Computed values

The B–S complex (B_Si–S_Si) in silicon-I (charge 0, spin 1/2, about C3v symmetry, nucleus: Si with 1 S at 2.33 Å and 3 Si at 2.34 to 2.37 Å, 4.37 Å from the atom with the most spin, mean of 3 alike) was studied in PBEsol on HSE06 geometries (remark: probably depends on the cell's size), where its integrated spin magnetization in the atom's Voronoi volume equals 0.048 electrons.